Task: estimate the MACE-MPA-0 (machine-learned potential) result for Ru₅Co₃Ge₂Si₆ in P4mm.
Answer: Hill shear modulus 84.11 GPa, Young's modulus E in the Hill approximation 228.3 GPa, elastic constant C11 422.2 GPa, elastic constant C12 179.2 GPa, elastic constant C13 195.9 GPa and elastic constant C33 415.5 GPa

Task: estimate the PBEsol result for Ti₂InS in R3m.
Answer: Debye temperature (elastic) 425.6 K

Task: estimate the HSE06+D3 result for ordered Hf₀.₅Zr₀.₂₅Ti₀.₂₅Se₂ in P2.
Answer: mean atomic volume 24.8 Å^3/atom

Q: What does rev-vdW-DF2 give for a sheet of PtNb₂S₆ in C2/m (layer number N = 1)?
A: The electronic density of states near the Fermi level (within about 0.2 eV) is 0.160 states/eV per atom.